Simulation summary

crystal & symmetry & method & remark & enthalpy of mixing ΔH$_{mix}$ from the Fd-3m end members ZnGa$_2$O$_4$ and ZnSc$_2$O$_4$ [meV/atom] \\
\hline
Zn2Sc3GaO8 & R-3m & HSEsol & doubtful: it includes the strain energy of another functional's geometry & 23.87 \\